* non-crystalline In–Ga–Zn oxide with [In]:[Ga]:[Zn] = 1:1:4, O atom (bonded to 1 In, 1 Ga and 2 Zn at 1.87 to 2.14 Å) (the lower in coupling of 2 such), defect-free quenched configuration #5: LAK on r²SCAN geometries (remark: such values missed their lab check; a learned potential made the glass) nuclear quadrupole coupling constant C_Q of ¹⁷O -2.49 MHz
* amorphous In-Zn-O with In:Zn = 1:5, O atom (bonded to 5 Zn; to 4 Zn without the defect; 3.49 Å from the defect) at an O vacancy (charge +2; the missing O was bonded to 4 Zn; nearest metals Zn at 2.0 Å, Zn at 2.1 Å, Zn at 2.3 Å, Zn at 2.5 Å and Zn at 3.3 Å): HSE06 on r²SCAN geometries (remark: such values missed their lab check; a learned potential made the glass; includes a lasting rearrangement of the glass) nuclear quadrupole coupling constant C_Q of ¹⁷O -2.89 MHz
* amorphous Ga-Zn-O with Ga:Zn = 1:2, O atom (bonded to 1 Ga and 2 Zn; 2.82 Å from the defect) at an O vacancy (charge 0; the missing O was bonded to 1 Ga and 2 Zn; nearest metals Zn at 1.6 Å, Zn at 1.6 Å, Ga at 1.6 Å, Zn at 3.3 Å and Zn at 3.4 Å): HSE06 on r²SCAN geometries (remark: such values missed their lab check; a learned potential made the glass) nuclear quadrupole coupling constant C_Q of ¹⁷O 4.77 MHz
* amorphous In-Zn-O with In:Zn = 1:3, O atom (neighbours Zn at 1.97 Å (which has 4 O), Zn at 2.00 Å (4 O), Zn at 2.03 Å (4 O), Zn at 2.15 Å (4 O); 2.53 Å from the defect) at an O vacancy (charge +2; the missing O was bonded to 4 Zn; nearest metals Zn at 2.2 Å, Zn at 2.4 Å, Zn at 2.5 Å, Zn at 2.8 Å and Zn at 3.5 Å): LAK on r²SCAN geometries (remark: such values missed their lab check; a learned potential made the glass) nuclear quadrupole coupling constant C_Q of ¹⁷O -1.96 MHz, EFG asymmetry parameter η 0.67
* amorphous In-Zn oxide (In:Zn = 2:1), O atom (bonded to 4 In; 3.68 Å from the defect) at interstitial H (charge +1; as a hydroxyl; nearest metals Zn at 2.3 Å, Zn at 2.4 Å, In at 2.7 Å, Zn at 2.9 Å and In at 2.9 Å): r2SCAN meta-GGA (remark: such values missed their lab check; a learned potential made the glass) nuclear quadrupole coupling constant C_Q of ¹⁷O 2.66 MHz, EFG asymmetry parameter η 0.81
* amorphous In-Zn-O with In:Zn = 5:1, O atom (of a hydroxyl; neighbours In at 2.28 Å (which has 6 O), In at 2.29 Å (6 O), In at 2.45 Å (6 O); H at 0.996 Å; 1.0 Å from the defect) at interstitial H (charge -1; as a hydroxyl; nearest metals In at 2.6 Å, In at 2.8 Å, In at 2.8 Å, In at 2.8 Å and In at 2.8 Å): HSE06 on r²SCAN geometries (remark: such values missed their lab check; a learned potential made the glass; it may ionize in a larger cell; metals trap two of the electrons, and in HSE06 such forms are almost never as stable as charge +1; includes a lasting rearrangement of the glass) nuclear quadrupole coupling constant C_Q of ¹⁷O -3.27 MHz, EFG asymmetry parameter η 0.50
* amorphous In-Ga oxide (In:Ga = 2:1), O atom (bonded to 1 In and 2 Ga; 2.71 Å from the defect) at interstitial H (charge -1; as a hydroxyl; nearest metals In at 2.6 Å, In at 2.6 Å, In at 2.6 Å, Ga at 2.8 Å and In at 2.9 Å): LAK on r²SCAN geometries (remark: such values missed their lab check; a learned potential made the glass; it may ionize in a larger cell; metals trap two of the electrons, and in HSE06 such forms are almost never as stable as charge +1) nuclear quadrupole coupling constant C_Q of ¹⁷O 4.33 MHz
* non-crystalline In–Ga–Zn oxide with [In]:[Ga]:[Zn] = 1:2:1, O atom (bonded to 2 In and 2 Zn; 3.41 Å from the defect) at an O vacancy (charge 0; the missing O was bonded to 2 Ga and 1 Zn; nearest metals Zn at 1.6 Å, Ga at 1.7 Å, Ga at 2.3 Å, Ga at 2.8 Å and Zn at 3.7 Å): LAK on r²SCAN geometries (remark: such values missed their lab check; a learned potential made the glass) nuclear quadrupole coupling constant C_Q of ¹⁷O 2.68 MHz
* amorphous In-Zn-O with In:Zn = 1:2, O atom (bonded to 3 In and 2 Zn at 2.15 to 2.53 Å), defect-free quenched configuration #7: LAK on r²SCAN geometries (remark: such values missed their lab check; a learned potential made the glass) nuclear quadrupole coupling constant C_Q of ¹⁷O -1.53 MHz
* non-crystalline In–Ga–Zn oxide with [In]:[Ga]:[Zn] = 5:1:3, O atom (neighbours Ga at 1.88 Å (which has 3 O), In at 2.05 Å (5 O), In at 2.18 Å (6 O); 2.96 Å from the defect) at an O vacancy (charge 0; the missing O was bonded to 1 In, 1 Ga and 1 Zn; nearest metals Ga at 1.4 Å, Zn at 1.6 Å, In at 2.1 Å, Zn at 3.3 Å and Zn at 3.4 Å): HSE06 on r²SCAN geometries (remark: such values missed their lab check; a learned potential made the glass) nuclear quadrupole coupling constant C_Q of ¹⁷O 5.33 MHz, EFG asymmetry parameter η 0.48
* amorphous In-Ga oxide (In:Ga = 3:1), O atom (bonded to 3 In and 1 Ga; 2.41 Å from the defect) at an O vacancy (charge +2; the missing O was bonded to 3 In and 1 Ga; nearest metals Ga at 2.0 Å, In at 2.3 Å, In at 2.7 Å, In at 2.8 Å and In at 3.1 Å): r2SCAN meta-GGA (remark: such values missed their lab check; a learned potential made the glass) nuclear quadrupole coupling constant C_Q of ¹⁷O 3.05 MHz, EFG asymmetry parameter η 0.70
* non-crystalline In–Ga–Zn oxide with [In]:[Ga]:[Zn] = 3:1:1, O atom (bonded to 2 In and 1 Ga; to 3 In and 1 Ga without the defect; 3.05 Å from the defect) at an O vacancy (charge +2; the missing O was bonded to 1 In and 2 Ga; nearest metals Ga at 2.1 Å, Ga at 2.2 Å, In at 2.8 Å, In at 3.4 Å and In at 3.5 Å): r2SCAN meta-GGA (remark: such values missed their lab check; a learned potential made the glass) nuclear quadrupole coupling constant C_Q of ¹⁷O 3.82 MHz, EFG asymmetry parameter η 0.51
* non-crystalline In–Ga–Zn oxide with [In]:[Ga]:[Zn] = 1:3:2, O atom (bonded to 1 In, 1 Ga and 2 Zn; 3.62 Å from the defect) at interstitial H (charge -1; as H on metal; nearest metals Ga at 1.6 Å, Zn at 1.8 Å, Ga at 3.1 Å, In at 3.2 Å and Ga at 3.3 Å): HSE06 on r²SCAN geometries (remark: such values missed their lab check; a learned potential made the glass; usually not the lowest form at this charge) nuclear quadrupole coupling constant C_Q of ¹⁷O 2.48 MHz
* amorphous InGaZnO4, O atom (bonded to 2 In and 2 Zn; 3.32 Å from the defect) at interstitial H (charge +1; as a hydroxyl; nearest metals In at 2.5 Å, Zn at 2.5 Å, Zn at 2.5 Å, Ga at 2.8 Å and Zn at 3.1 Å): r2SCAN meta-GGA (remark: such values missed their lab check; a learned potential made the glass) nuclear quadrupole coupling constant C_Q of ¹⁷O 0.78 MHz, EFG asymmetry parameter η 0.54
* amorphous In-Ga oxide (In:Ga = 1:5), O atom (bonded to 3 Ga at 1.85 to 1.89 Å) (the lower in coupling of 2 such), defect-free, quenched sample 4: r²SCAN with semicore states (remark: such values missed their lab check; a learned potential made the glass) nuclear quadrupole coupling constant C_Q of ¹⁷O 5.33 MHz
* amorphous In-Ga-O with In:Ga = 1:2, O atom (bonded to 2 In and 2 Ga; to 2 In and 1 Ga without the defect; 2.38 Å from the defect) at an O vacancy holding one H (charge -1; as H on metal; the missing O was bonded to 1 In and 2 Ga; nearest metals Ga at 1.5 Å, In at 1.6 Å, Ga at 2.3 Å, Ga at 3.3 Å and In at 3.4 Å): r2SCAN meta-GGA (remark: such values missed their lab check; a learned potential made the glass; metals trap two of the electrons, and in HSE06 such forms are almost never as stable as charge +1) nuclear quadrupole coupling constant C_Q of ¹⁷O -2.80 MHz, EFG asymmetry parameter η 0.61
* Ga2O3 with an amorphous structure, O atom (bonded to 3 Ga; 3.61 Å from the defect) (the higher in coupling of 2 such) at interstitial H (charge -1; as a hydroxyl; nearest metals Ga at 2.3 Å, Ga at 2.5 Å, Ga at 2.7 Å, Ga at 2.8 Å and Ga at 3.0 Å): HSE06 on r²SCAN geometries (remark: such values missed their lab check; a learned potential made the glass; metals trap two of the electrons; includes a lasting rearrangement of the glass) nuclear quadrupole coupling constant C_Q of ¹⁷O 5.87 MHz
* amorphous In-Ga-Zn oxide (In:Ga:Zn = 1:4:1), O atom (bonded to 1 In and 2 Ga at 1.82 to 2.13 Å), defect-free, quenched sample 7: r²SCAN with semicore states (remark: such values missed their lab check; a learned potential made the glass) nuclear quadrupole coupling constant C_Q of ¹⁷O 5.03 MHz
* non-crystalline In–Ga–Zn oxide with [In]:[Ga]:[Zn] = 2:3:1, O atom (bonded to 2 In and 1 Ga at 1.83 to 2.17 Å), defect-free quenched configuration #7: LAK on r²SCAN geometries (remark: such values missed their lab check; a learned potential made the glass) nuclear quadrupole coupling constant C_Q of ¹⁷O 5.01 MHz
* amorphous Ga-Zn-O with Ga:Zn = 2:1, O atom (bonded to 2 Ga and 1 Zn; 3.85 Å from the defect) at an O vacancy (charge +2; the missing O was bonded to 2 Ga and 1 Zn; nearest metals Ga at 1.9 Å, Ga at 2.2 Å, Zn at 2.5 Å, Ga at 3.4 Å and Ga at 3.5 Å): LAK on r²SCAN geometries (remark: such values missed their lab check; a learned potential made the glass) nuclear quadrupole coupling constant C_Q of ¹⁷O 4.85 MHz
* non-crystalline In–Ga–Zn oxide with [In]:[Ga]:[Zn] = 2:1:3, O atom (bonded to 2 Ga and 1 Zn; to 1 In, 2 Ga and 1 Zn without the defect; 3.49 Å from the defect) at an O vacancy (charge +2; the missing O was bonded to 3 In and 1 Ga; nearest metals In at 2.2 Å, In at 2.3 Å, In at 2.5 Å, Ga at 2.6 Å and Ga at 3.1 Å): LAK on r²SCAN geometries (remark: such values missed their lab check; a learned potential made the glass) nuclear quadrupole coupling constant C_Q of ¹⁷O -3.76 MHz
* non-crystalline In–Ga–Zn oxide with [In]:[Ga]:[Zn] = 1:3:6, O atom (bonded to 1 Ga and 2 Zn; 2.68 Å from the defect) at an O vacancy holding one H (charge -1; as H on metal; the missing O was bonded to 4 Zn; nearest metals Zn at 1.6 Å, Zn at 1.8 Å, Zn at 1.8 Å, Zn at 2.3 Å and Zn at 3.1 Å): HSE06 on r²SCAN geometries (remark: such values missed their lab check; a learned potential made the glass; metals trap two of the electrons, and in HSE06 such forms are almost never as stable as charge +1) nuclear quadrupole coupling constant C_Q of ¹⁷O 3.61 MHz
* non-crystalline In–Ga–Zn oxide with [In]:[Ga]:[Zn] = 1:1:2, O atom (bonded to 2 In and 1 Ga; 3.00 Å from the defect) at an O vacancy (charge 0; the missing O was bonded to 2 In and 2 Zn; nearest metals Zn at 1.6 Å, In at 1.9 Å, In at 2.4 Å, Zn at 2.6 Å and Ga at 3.3 Å): LAK on r²SCAN geometries (remark: such values missed their lab check; a learned potential made the glass) nuclear quadrupole coupling constant C_Q of ¹⁷O 3.98 MHz
* non-crystalline In–Ga–Zn oxide with [In]:[Ga]:[Zn] = 4:1:1, O atom (bonded to 3 In; 2.58 Å from the defect) at interstitial H (charge -1; as H on metal; nearest metals In at 1.9 Å, In at 2.0 Å, In at 2.7 Å, In at 2.9 Å and In at 3.5 Å): LAK on r²SCAN geometries (remark: such values missed their lab check; a learned potential made the glass; usually not the lowest form at this charge) nuclear quadrupole coupling constant C_Q of ¹⁷O 5.05 MHz
* amorphous Ga-Zn-O with Ga:Zn = 5:1, O atom (bonded to 3 Ga; 3.27 Å from the defect) at an O vacancy holding one H (charge -1; as H on metal; the missing O was bonded to 3 Ga; nearest metals Ga at 1.9 Å, Ga at 2.0 Å, Ga at 2.5 Å, Ga at 2.9 Å and Zn at 3.0 Å): r2SCAN meta-GGA (remark: such values missed their lab check; a learned potential made the glass; metals trap two of the electrons; includes a lasting rearrangement of the glass; the sign means little, as η is near 1) nuclear quadrupole coupling constant C_Q of ¹⁷O 3.73 MHz, EFG asymmetry parameter η 0.92
* amorphous In-Ga-O with In:Ga = 1:1, O atom (bonded to 2 In and 1 Ga; 3.30 Å from the defect) at an O vacancy with one H 2.1 Å away (charge -1; as H on metal; the missing O was bonded to 3 Ga; the metals nearest to the vacant site are Ga at 1.7 Å, In at 1.7 Å, Ga at 2.7 Å, Ga at 3.3 Å and Ga at 3.4 Å): LAK on r²SCAN geometries (remark: such values missed their lab check; a learned potential made the glass; metals trap two of the electrons, and in HSE06 such forms are almost never as stable as charge +1; includes a lasting rearrangement of the glass) nuclear quadrupole coupling constant C_Q of ¹⁷O 4.18 MHz
* amorphous In-Ga-Zn oxide (In:Ga:Zn = 3:2:1), O atom (bonded to 2 In, 1 Ga and 1 Zn; to 3 In and 1 Zn without the defect; 3.40 Å from the defect) at an O vacancy holding two H (charge +2; as one H on metal and a hydroxyl; the missing O was bonded to 3 In and 1 Ga; nearest metals In at 2.1 Å, In at 2.2 Å, Ga at 2.4 Å, In at 2.4 Å and Ga at 3.7 Å): r2SCAN meta-GGA (remark: such values missed their lab check; a learned potential made the glass) nuclear quadrupole coupling constant C_Q of ¹⁷O 1.79 MHz, EFG asymmetry parameter η 0.54
* non-crystalline In–Ga–Zn oxide with [In]:[Ga]:[Zn] = 2:1:1, O atom (bonded to 2 In, 1 Ga and 1 Zn; 3.39 Å from the defect) at an O vacancy with one H 2.3 Å away (charge -1; as H on metal; the missing O was bonded to 1 In and 2 Ga; the metals nearest to the vacant site are Ga at 1.7 Å, In at 1.7 Å, Ga at 2.2 Å, Zn at 3.2 Å and In at 3.2 Å): r2SCAN meta-GGA (remark: such values missed their lab check; a learned potential made the glass; it may ionize in a larger cell; metals trap two of the electrons, and in HSE06 such forms are almost never as stable as charge +1) nuclear quadrupole coupling constant C_Q of ¹⁷O -1.89 MHz, EFG asymmetry parameter η 0.57
* non-crystalline In–Ga–Zn oxide with [In]:[Ga]:[Zn] = 2:1:2, O atom (bonded to 1 In, 1 Ga and 1 Zn; to 1 In, 1 Ga and 2 Zn without the defect; 2.48 Å from the defect) at an O vacancy holding one H (charge -1; as H on metal; the missing O was bonded to 1 In, 1 Ga and 1 Zn; nearest metals Ga at 1.5 Å, Zn at 1.9 Å, In at 2.0 Å, Zn at 3.4 Å and Zn at 3.7 Å): HSE06 on r²SCAN geometries (remark: such values missed their lab check; a learned potential made the glass; it may ionize in a larger cell; metals trap two of the electrons, and in HSE06 such forms are almost never as stable as charge +1) nuclear quadrupole coupling constant C_Q of ¹⁷O 4.38 MHz